Relaxed structures from a DFT study of Co on Hf's site in free-standing monolayer 1T-HfSe2

They can include metastable forms and reference structures, such as a clean host or a free molecule. Learned potentials proposed many of the starting structures, and made any amorphous part.

A slab (CoHf35Se72, net moment 1 μB), relaxed in HSE06:
108
Lattice="22.623 0 0 -11.3115 19.5921 0 0 0 19" pbc="T T F"
Se 5.624 1.074 7.937
Se 9.417 1.076 7.94
Se 13.206 1.077 7.938
Se 17.003 1.074 7.934
Se 3.742 4.335 7.937
Se 7.533 4.35 7.924
Se 11.311 4.349 7.923
Se 18.885 4.336 7.936
Se 0.001 4.352 7.945
Se 15.091 4.351 7.923
Se 5.64 7.618 7.941
Se 9.421 7.621 7.922
Se 13.203 7.622 7.922
Se 16.986 7.619 7.94
Se 7.535 10.899 7.938
Se 11.313 10.894 7.922
Se 15.091 10.9 7.939
Se 9.431 14.188 7.934
Se 13.197 14.187 7.935
Se -7.544 17.419 7.945
Se 7.549 17.421 7.942
Se 1.731 1.001 8.012
Se 20.894 1 8.014
Se -1.872 7.615 7.961
Se 1.875 7.615 7.961
Se -3.761 10.89 7.959
Se 0.001 10.885 7.968
Se 3.764 10.889 7.957
Se -5.653 14.164 7.96
Se -1.885 14.151 7.968
Se 1.887 14.151 7.966
Se 5.657 14.164 7.956
Se -3.781 17.41 7.96
Se 0.001 17.408 7.957
Se 3.783 17.41 7.956
Se 11.313 17.597 8.016
Co 0 0.001 9.501
Hf 3.672 0.001 9.501
Hf 7.504 -0.001 9.501
Hf 11.311 0 9.5
Hf 15.118 0.002 9.497
Hf 18.948 -0.002 9.503
Hf -1.833 3.175 9.5
Hf 1.838 3.18 9.5
Hf 5.627 3.249 9.472
Hf 17 3.25 9.469
Hf 9.417 3.259 9.48
Hf 13.208 3.261 9.477
Hf -3.75 6.498 9.502
Hf -0.002 6.494 9.534
Hf 3.751 6.5 9.502
Hf 7.53 6.526 9.48
Hf 11.312 6.531 9.473
Hf 15.094 6.527 9.476
Hf -5.655 9.796 9.5
Hf -1.887 9.784 9.524
Hf 1.885 9.785 9.524
Hf 5.656 9.796 9.5
Hf 9.428 9.807 9.476
Hf 13.199 9.809 9.476
Hf -7.559 13.094 9.5
Hf -3.781 13.066 9.524
Hf 0 13.061 9.527
Hf 3.781 13.066 9.519
Hf 7.561 13.091 9.496
Hf 11.313 13.098 9.467
Hf -5.689 16.344 9.532
Hf -1.896 16.332 9.523
Hf 1.895 16.334 9.519
Hf 5.685 16.343 9.526
Hf -9.478 16.415 9.501
Hf 9.473 16.411 9.502
Se -0.001 1.998 10.988
Se 7.529 2.182 11.043
Se 11.311 2.184 11.042
Se 15.092 2.182 11.04
Se 5.655 5.429 11.043
Se 9.425 5.441 11.033
Se 13.197 5.441 11.032
Se 16.965 5.428 11.041
Se 7.548 8.703 11.042
Se 11.311 8.707 11.032
Se 15.073 8.702 11.042
Se 9.437 11.977 11.039
Se 13.184 11.977 11.04
Se -9.582 18.591 10.988
Se 9.581 18.592 10.988
Se 3.764 2.172 11.059
Se 18.855 2.173 11.057
Se -1.885 5.405 11.066
Se 1.882 5.405 11.067
Se -3.779 8.692 11.062
Se 0 8.699 11.078
Se 3.778 8.694 11.061
Se -5.673 11.973 11.061
Se -1.89 11.97 11.078
Se 1.891 11.971 11.077
Se 5.672 11.975 11.058
Se -3.779 15.242 11.077
Se 0.001 15.244 11.077
Se 3.779 15.243 11.074
Se 11.31 15.239 11.056
Se -7.572 15.256 11.066
Se 7.569 15.256 11.063
Se -5.69 18.518 11.065
Se -1.895 18.516 11.061
Se 1.895 18.516 11.059
Se 5.686 18.518 11.063

A slab (CoHf35Se72, charge -1, net moment 2 μB), relaxed in HSE06:
108
Lattice="22.623 0 0 -11.3115 19.5921 0 0 0 19" pbc="T T F"
Se 11.236 17.267 7.605
Se 13.222 14.036 7.745
Se 9.381 14.094 7.839
Se -7.412 17.496 7.805
Se 5.7 1.165 7.947
Se 20.567 1.26 7.875
Se 7.514 10.848 7.942
Se 11.306 10.854 7.905
Se 15.094 10.865 7.939
Se -5.626 14.113 7.884
Se -1.871 14.128 7.941
Se 5.629 14.148 7.919
Se -3.717 17.44 7.92
Se 0.018 17.42 7.946
Se 3.76 17.423 7.935
Se 7.488 17.476 7.863
Se 9.438 1.115 7.958
Se 13.182 1.106 7.955
Se 16.927 1.123 7.955
Se 7.524 4.355 8.021
Se 11.302 4.362 7.984
Se 15.071 4.373 7.981
Se 18.861 4.38 8.041
Se -1.862 7.571 8.043
Se 5.621 7.574 8.013
Se 9.414 7.607 7.974
Se 13.194 7.614 7.969
Se 16.974 7.617 8.003
Se -3.753 10.849 7.973
Se -0.003 10.848 7.995
Se 3.751 10.855 7.977
Se 1.88 14.136 7.952
Se 1.858 7.564 8.054
Se 0.086 4.252 8.159
Se 3.66 4.252 8.155
Se 1.631 0.737 8.535
Hf 13.113 16.321 9.034
Hf 9.48 16.426 9.283
Hf 11.285 13.084 9.38
Hf -5.663 16.289 9.396
Hf 11.383 -0.001 9.514
Hf 15.155 0.003 9.507
Hf 18.981 0.025 9.511
Hf 16.984 3.249 9.529
Hf 13.212 3.266 9.532
Hf 11.324 6.545 9.534
Hf 15.091 6.529 9.543
Hf 5.654 9.81 9.526
Hf 9.414 9.81 9.492
Hf 13.198 9.814 9.492
Hf 16.968 9.776 9.535
Hf -3.764 13.047 9.499
Hf 0.018 13.045 9.52
Hf -7.549 13.075 9.454
Hf 3.784 13.066 9.506
Hf 7.549 13.114 9.457
Hf -1.869 16.305 9.48
Hf 1.909 16.328 9.504
Hf 5.691 16.358 9.479
Hf -7.282 19.589 9.512
Hf -3.653 19.589 9.509
Hf 5.649 3.293 9.623
Hf 9.44 3.283 9.557
Hf 3.755 6.509 9.59
Hf 7.543 6.539 9.555
Hf 18.86 6.474 9.604
Hf -1.896 9.776 9.57
Hf 1.883 9.769 9.563
Co 21.909 0.482 9.747
Hf 20.753 3.137 9.663
Hf -0.043 6.488 9.651
Hf 1.796 3.242 9.921
Se -9.659 18.81 10.431
Se 11.405 15.347 10.831
Se -7.654 15.342 10.858
Se -5.686 12.018 11.041
Se 9.458 12.025 11.005
Se 13.17 12.029 10.994
Se -3.787 15.242 11.015
Se 3.789 15.239 11.048
Se 7.597 15.258 10.966
Se 9.345 18.407 11.05
Se 7.582 2.143 11.105
Se 11.322 2.166 11.088
Se 15.064 2.168 11.087
Se 13.185 5.449 11.096
Se 16.928 5.439 11.125
Se 9.433 5.453 11.108
Se -3.795 8.74 11.12
Se 0 8.716 11.144
Se 3.777 8.707 11.117
Se 7.554 8.735 11.087
Se 11.307 8.738 11.063
Se 15.058 8.734 11.084
Se -1.89 11.985 11.082
Se 1.893 11.979 11.084
Se 5.669 11.982 11.054
Se 0.002 15.237 11.057
Se -5.611 18.424 11.07
Se -1.875 18.479 11.069
Se 1.879 18.492 11.071
Se 5.639 18.487 11.051
Se 3.876 2.092 11.2
Se 18.768 2.152 11.151
Se -1.926 5.467 11.187
Se 5.674 5.459 11.153
Se 1.893 5.49 11.27
Se -0.114 2.281 11.395

A slab (CoHf35Se72, charge -2, net moment 3 μB), relaxed in HSE06:
108
Lattice="22.623 0 0 -11.3115 19.5921 0 0 0 19" pbc="T T F"
Se 1.885 1.088 7.932
Se 5.655 1.075 7.935
Se 9.427 1.075 7.937
Se 13.197 1.074 7.938
Se 16.969 1.074 7.938
Se 20.734 1.088 7.935
Se 11.312 4.349 7.915
Se -0.003 4.364 7.942
Se 3.759 4.361 7.936
Se 7.539 4.354 7.917
Se 15.085 4.352 7.915
Se 18.865 4.361 7.936
Se 5.645 7.627 7.939
Se 9.422 7.622 7.916
Se 13.201 7.621 7.914
Se 16.98 7.627 7.937
Se 7.529 10.892 7.94
Se 11.311 10.888 7.915
Se 15.095 10.892 7.936
Se 9.414 14.158 7.938
Se 13.208 14.157 7.935
Se -7.534 17.407 7.941
Se 7.536 17.412 7.946
Se 11.309 17.414 7.935
Se -1.873 7.625 7.964
Se 1.872 7.624 7.963
Se -3.758 10.891 7.964
Se 0 10.887 7.978
Se 3.759 10.891 7.963
Se -1.883 14.148 7.977
Se 1.883 14.148 7.977
Se -5.644 14.158 7.962
Se 5.646 14.159 7.964
Se -3.774 17.401 7.962
Se 0 17.401 7.961
Se 3.774 17.401 7.962
Co -0.001 0.001 9.502
Hf 3.658 0.001 9.495
Hf 7.499 -0.001 9.498
Hf 11.312 0 9.499
Hf 15.126 0.001 9.5
Hf -1.825 3.163 9.499
Hf 1.831 3.166 9.494
Hf 5.624 3.247 9.46
Hf 17.003 3.247 9.461
Hf 9.416 3.256 9.47
Hf 13.209 3.257 9.469
Hf -3.748 6.493 9.501
Hf -0.001 6.489 9.539
Hf 3.748 6.494 9.5
Hf 7.528 6.527 9.471
Hf 11.312 6.531 9.463
Hf 15.096 6.526 9.468
Hf -5.655 9.796 9.5
Hf -1.888 9.781 9.533
Hf 1.886 9.781 9.531
Hf 5.656 9.796 9.502
Hf 9.426 9.811 9.47
Hf 13.2 9.811 9.467
Hf -7.562 13.099 9.499
Hf -3.784 13.067 9.533
Hf 0 13.061 9.537
Hf 3.784 13.065 9.531
Hf 7.564 13.098 9.502
Hf 11.313 13.103 9.461
Hf -5.693 16.346 9.539
Hf -1.898 16.335 9.53
Hf 1.895 16.337 9.529
Hf 5.688 16.345 9.54
Hf -9.485 16.428 9.498
Hf 9.481 16.425 9.503
Hf 7.654 19.59 9.504
Se 7.538 2.19 11.037
Se 11.312 2.19 11.037
Se 15.085 2.191 11.038
Se 5.666 5.432 11.038
Se 9.429 5.443 11.023
Se 13.195 5.444 11.022
Se 16.956 5.434 11.038
Se 7.554 8.701 11.039
Se 11.313 8.705 11.023
Se 15.07 8.701 11.036
Se 9.441 11.969 11.039
Se 13.185 11.968 11.036
Se 0.003 2.18 11.064
Se 3.776 2.18 11.054
Se 18.847 2.185 11.057
Se -1.896 5.435 11.064
Se 1.897 5.433 11.062
Se -3.784 8.701 11.064
Se 0 8.704 11.085
Se 3.783 8.7 11.063
Se -5.669 11.966 11.063
Se -1.889 11.971 11.086
Se 1.89 11.97 11.085
Se 5.668 11.966 11.064
Se -7.553 15.232 11.063
Se -3.773 15.24 11.084
Se 0 15.244 11.084
Se 3.772 15.24 11.083
Se 7.554 15.233 11.065
Se 11.316 15.229 11.057
Se -9.423 18.505 11.063
Se -5.657 18.518 11.061
Se -1.886 18.518 11.061
Se 1.884 18.518 11.061
Se 5.656 18.517 11.064
Se 9.427 18.504 11.068

A slab (CoHf35Se72, net moment 1 μB), relaxed in rev-vdW-DF2:
108
Lattice="22.4991 0 0 -11.2495 19.4848 0 0 0 19" pbc="T T F"
Se 5.586 1.061 7.914
Se 9.363 1.066 7.917
Se 13.135 1.067 7.915
Se 16.914 1.063 7.914
Se 0 4.321 7.926
Se 3.713 4.309 7.915
Se 7.489 4.325 7.899
Se 11.25 4.325 7.898
Se 15.012 4.326 7.9
Se 18.787 4.31 7.918
Se -1.86 7.571 7.949
Se 1.859 7.57 7.946
Se 5.605 7.577 7.92
Se 9.37 7.581 7.901
Se 13.132 7.582 7.903
Se 16.895 7.578 7.926
Se -3.74 10.83 7.949
Se 3.739 10.829 7.943
Se 7.492 10.842 7.92
Se 11.252 10.838 7.904
Se 15.009 10.843 7.927
Se 5.624 14.088 7.942
Se 9.378 14.114 7.917
Se 13.125 14.115 7.921
Se -7.508 17.323 7.928
Se -3.765 17.309 7.945
Se -0.001 17.307 7.94
Se 3.764 17.31 7.94
Se 7.51 17.325 7.923
Se 1.717 0.991 7.975
Se 20.782 0.993 7.974
Se -0.001 10.822 7.958
Se -5.624 14.087 7.95
Se -1.877 14.071 7.957
Se 1.875 14.071 7.953
Se 11.251 17.503 7.977
Co 0 0 9.497
Hf 3.639 0.001 9.497
Hf 7.458 0 9.497
Hf 11.25 0 9.493
Hf 15.041 0 9.494
Hf 18.86 0.001 9.495
Hf -1.82 3.152 9.498
Hf 1.82 3.153 9.496
Hf 5.591 3.228 9.46
Hf 9.364 3.24 9.468
Hf 13.135 3.24 9.467
Hf 16.908 3.229 9.462
Hf -3.729 6.459 9.503
Hf 0 6.456 9.538
Hf 3.73 6.46 9.499
Hf 7.488 6.489 9.471
Hf 11.25 6.495 9.467
Hf 15.011 6.49 9.474
Hf -5.625 9.742 9.505
Hf -1.876 9.729 9.533
Hf 1.876 9.729 9.529
Hf 5.625 9.742 9.498
Hf 9.374 9.756 9.472
Hf 13.126 9.757 9.476
Hf -7.519 13.026 9.506
Hf -3.761 12.996 9.532
Hf 0 12.989 9.533
Hf 3.762 12.995 9.525
Hf 7.521 13.025 9.497
Hf 11.25 13.031 9.467
Hf -1.886 16.245 9.527
Hf 1.886 16.244 9.523
Hf -9.43 16.333 9.5
Hf -5.659 16.258 9.539
Hf 5.658 16.258 9.531
Hf 9.428 16.333 9.498
Se 0.001 1.982 11.017
Se 15.013 2.173 11.05
Se 9.374 5.411 11.042
Se 13.125 5.409 11.043
Se 11.248 8.66 11.045
Se -9.533 18.495 11.019
Se 9.533 18.494 11.017
Se 3.741 2.16 11.069
Se 7.487 2.174 11.051
Se 11.25 2.175 11.05
Se 18.759 2.158 11.07
Se -1.873 5.367 11.084
Se 1.875 5.368 11.082
Se 5.626 5.395 11.052
Se 16.873 5.394 11.056
Se -3.758 8.642 11.083
Se 0.002 8.647 11.101
Se 3.76 8.642 11.078
Se 7.509 8.654 11.054
Se 14.989 8.653 11.06
Se -5.644 11.908 11.084
Se -1.879 11.905 11.102
Se 1.882 11.905 11.098
Se 5.645 11.909 11.076
Se 9.387 11.915 11.054
Se 13.109 11.915 11.059
Se -7.537 15.179 11.085
Se -3.759 15.163 11.101
Se 0.002 15.163 11.097
Se 3.761 15.162 11.094
Se 7.536 15.178 11.079
Se 11.249 15.167 11.073
Se -5.662 18.426 11.081
Se -1.884 18.42 11.074
Se 1.886 18.419 11.072
Se 5.662 18.423 11.077

A slab (CoHf35Se72, charge -1), relaxed in rev-vdW-DF2:
108
Lattice="22.4991 0 0 -11.2495 19.4848 0 0 0 19" pbc="T T F"
Se 5.588 1.062 7.918
Se 9.365 1.067 7.923
Se 13.135 1.067 7.924
Se 16.911 1.062 7.919
Se 0 4.322 7.928
Se 3.714 4.308 7.918
Se 7.491 4.325 7.903
Se 11.25 4.324 7.904
Se 15.01 4.324 7.903
Se 18.786 4.308 7.918
Se -1.86 7.571 7.946
Se 1.861 7.571 7.946
Se 5.606 7.577 7.923
Se 9.37 7.581 7.903
Se 13.13 7.581 7.903
Se 16.894 7.577 7.922
Se -3.739 10.831 7.944
Se 3.741 10.831 7.945
Se 7.492 10.842 7.923
Se 11.25 10.837 7.902
Se 15.009 10.842 7.922
Se -5.623 14.088 7.946
Se 5.624 14.089 7.948
Se 9.376 14.115 7.919
Se 13.124 14.115 7.918
Se -7.507 17.325 7.928
Se -3.762 17.311 7.946
Se 0.001 17.309 7.946
Se 3.764 17.311 7.948
Se 7.508 17.325 7.93
Se 1.717 0.992 7.979
Se 20.78 0.992 7.98
Se 0.001 10.824 7.956
Se -1.875 14.073 7.956
Se 1.876 14.073 7.957
Se 11.249 17.5 7.978
Co 0 0 9.499
Hf 3.639 0 9.499
Hf 7.458 0.001 9.499
Hf 11.25 0 9.501
Hf 15.041 0.001 9.502
Hf 18.857 0.001 9.499
Hf -1.818 3.15 9.5
Hf 1.821 3.153 9.497
Hf 5.591 3.228 9.463
Hf 9.364 3.241 9.473
Hf 13.136 3.241 9.473
Hf 16.909 3.23 9.463
Hf -3.727 6.459 9.498
Hf 0.001 6.455 9.537
Hf 3.73 6.46 9.5
Hf 7.488 6.49 9.472
Hf 11.251 6.496 9.468
Hf 15.012 6.49 9.472
Hf -5.624 9.743 9.499
Hf -1.876 9.729 9.527
Hf 1.876 9.729 9.527
Hf 5.626 9.744 9.5
Hf 9.374 9.756 9.472
Hf 13.126 9.757 9.472
Hf -7.52 13.028 9.5
Hf -3.762 12.996 9.526
Hf 0 12.99 9.531
Hf 3.763 12.995 9.528
Hf 7.523 13.027 9.5
Hf 11.25 13.03 9.462
Hf -1.886 16.245 9.527
Hf 1.885 16.245 9.528
Hf -9.431 16.334 9.499
Hf -5.659 16.259 9.536
Hf 5.658 16.257 9.537
Hf 9.429 16.336 9.501
Se 0.002 1.985 11.019
Se 9.374 5.412 11.044
Se 13.126 5.413 11.044
Se 11.251 8.662 11.043
Se -9.531 18.493 11.019
Se 9.532 18.494 11.019
Se 3.742 2.161 11.07
Se 7.486 2.174 11.053
Se 11.25 2.177 11.055
Se 15.013 2.175 11.054
Se 18.757 2.161 11.07
Se -1.874 5.371 11.08
Se 1.875 5.37 11.08
Se 5.626 5.397 11.052
Se 16.874 5.398 11.052
Se -3.758 8.643 11.076
Se 0.001 8.649 11.096
Se 3.759 8.643 11.076
Se 7.51 8.655 11.054
Se 14.991 8.655 11.054
Se -5.643 11.909 11.076
Se -1.88 11.904 11.096
Se 1.88 11.904 11.097
Se 5.644 11.908 11.077
Se 9.39 11.915 11.053
Se 13.111 11.914 11.052
Se -7.536 15.177 11.08
Se -3.759 15.161 11.096
Se 0 15.161 11.097
Se 3.76 15.161 11.098
Se 7.537 15.177 11.081
Se 11.251 15.164 11.07
Se -5.662 18.423 11.08
Se -1.885 18.419 11.076
Se 1.885 18.418 11.078
Se 5.663 18.423 11.082

A slab (CoHf35Se72, charge -2, net moment 3 μB), relaxed in rev-vdW-DF2:
108
Lattice="22.4991 0 0 -11.2495 19.4848 0 0 0 19" pbc="T T F"
Se 1.841 1.063 7.929
Se 5.615 1.067 7.915
Se 9.372 1.066 7.921
Se 13.128 1.066 7.922
Se 16.885 1.066 7.918
Se 20.658 1.062 7.931
Se 0 4.333 7.93
Se 3.731 4.329 7.916
Se 7.496 4.327 7.897
Se 11.25 4.325 7.899
Se 15.005 4.327 7.898
Se 18.769 4.329 7.917
Se -1.86 7.578 7.948
Se 1.859 7.578 7.948
Se 5.609 7.583 7.922
Se 9.37 7.579 7.898
Se 13.129 7.579 7.899
Se 16.89 7.583 7.922
Se -3.737 10.832 7.947
Se 3.738 10.832 7.946
Se 7.487 10.835 7.921
Se 11.25 10.83 7.897
Se 15.012 10.835 7.922
Se -5.616 14.084 7.947
Se 5.615 14.085 7.946
Se 9.365 14.088 7.915
Se 13.134 14.089 7.916
Se -7.497 17.318 7.929
Se -3.756 17.305 7.946
Se 0 17.305 7.946
Se 3.756 17.306 7.947
Se 7.497 17.319 7.93
Se 11.249 17.36 7.93
Se 0 10.825 7.962
Se -1.875 14.071 7.962
Se 1.874 14.072 7.961
Co 0 0.003 9.501
Hf 3.631 -0.002 9.5
Hf 7.45 -0.001 9.499
Hf 11.25 0 9.499
Hf 15.05 0 9.5
Hf 18.867 0 9.503
Hf -1.816 3.145 9.501
Hf 1.815 3.145 9.5
Hf 5.589 3.225 9.456
Hf 9.363 3.236 9.466
Hf 13.136 3.236 9.468
Hf 16.909 3.228 9.457
Hf -3.724 6.452 9.501
Hf 0.001 6.454 9.545
Hf 3.726 6.451 9.5
Hf 7.484 6.489 9.467
Hf 11.25 6.495 9.465
Hf 15.015 6.491 9.467
Hf -5.625 9.742 9.5
Hf -1.878 9.726 9.533
Hf 1.879 9.726 9.533
Hf 5.625 9.742 9.5
Hf 9.37 9.756 9.466
Hf 13.128 9.759 9.467
Hf -7.525 13.034 9.501
Hf -3.765 12.994 9.534
Hf 0 12.989 9.535
Hf 3.765 12.994 9.532
Hf 7.524 13.033 9.499
Hf 11.248 13.03 9.456
Hf -1.887 16.248 9.532
Hf 1.886 16.248 9.533
Hf -5.661 16.257 9.543
Hf 5.659 16.257 9.543
Hf 9.432 16.339 9.5
Hf 13.063 16.338 9.499
Se 9.375 5.412 11.038
Se 13.124 5.413 11.038
Se 11.249 8.659 11.038
Se 0.001 2.126 11.073
Se 3.753 2.166 11.07
Se 7.493 2.178 11.052
Se 11.25 2.179 11.053
Se 15.006 2.179 11.054
Se 18.747 2.167 11.072
Se -1.884 5.396 11.085
Se 1.884 5.396 11.085
Se 5.634 5.399 11.053
Se 16.865 5.4 11.053
Se -3.762 8.649 11.079
Se 3.763 8.649 11.078
Se 0 8.654 11.103
Se 7.512 8.653 11.053
Se 14.987 8.653 11.054
Se -5.64 11.902 11.079
Se -1.879 11.905 11.101
Se 1.879 11.905 11.101
Se 5.64 11.902 11.078
Se 9.39 11.906 11.052
Se 13.109 11.906 11.053
Se -7.518 15.156 11.084
Se -3.754 15.158 11.102
Se 0 15.16 11.101
Se 3.754 15.157 11.102
Se 7.518 15.155 11.084
Se 11.25 15.151 11.07
Se -9.41 18.423 11.071
Se -5.635 18.418 11.083
Se -1.878 18.418 11.077
Se 1.877 18.418 11.078
Se 5.634 18.417 11.085
Se 9.41 18.421 11.072
